Simulation summary

PET-OMat-S (machine-learned potential) predicts that TiNb3Co8 in P-4m2 has a ΔHf of -0.20 eV/atom.

GGA-PBE gives TaVN2 in P-6 (+0.75% uniaxial strain along [0001]) a mean lateral strain ε_lat of -0.131 %.

r²SCAN+rVV10 gives Ta₃W₃N₄ in No. 99 an electronic density of states near the Fermi level (within about 0.2 eV) of 0.271 states/eV per atom.

MACE-MPA-0 (machine-learned potential) predicts that PdRu3Si4 in Amm2 (remark: without LO-TO splitting) has a highest phonon wavenumber at q = 0 (without LO–TO splitting) of 358 cm⁻¹.

GFN1-xTB (tight binding) gives Al2PAs in R3m (-1.2% biaxial strain in the (11-20) plane) an E_strain of 2.570 meV per atom and an average in-plane stress (tensile positive) of -1.604 GPa.

GGA-PBEsol gives Cs₂NaFeF₆ in No. 225 ((001) in-plane biaxial strain of -4.5%, no out-of-plane cell relaxation) (remark: doubtful) an E_strain of 26.12 meV per atom.

PET-OMAD-S (machine-learned potential) predicts that a 2D sheet of carbon (in-plane uniaxial ε = +4.8%, ⊥ shortest lattice translation, other dimensions kept constant) (remark: without LO-TO splitting) has a highest phonon wavenumber at q = 0 (without LO–TO splitting) of 1471 cm⁻¹.

GGA-PBE gives Pt₆ZnSn in No. 123 (+1.2% axial strain in the [001] direction) an a of 5.623 Å, a unit cell dimension c of 4.045 Å, a ρ of 17.59 g/cm^3, a mean nearest-neighbour distance of 2.785 Å, a shortest bond length from Sn to its first coordination sphere of 2.812 Å and a distance from Sn to its farthest first-shell neighbor of 2.862 Å.